First-principles data

Task: estimate the DFT (r2SCAN) result for Cd4Nb3SbO14 in R-3m.
Answer: formation energy -2.16 eV per atom

Q: What does vdW-DF-cx give for Rb2Na12Sr3Te10 in R-3m?
A: The formation energy is -1.04 eV per atom.

Task: estimate the hybrid DFT (HSE06) result for Gd4Si3O12 in R3.
Answer: formation energy -3.31 eV per atom

Q: What does r2SCAN+rVV10 give for Cu4Al4Si7Se18 in C2?
A: The formation energy is -0.56 eV per atom.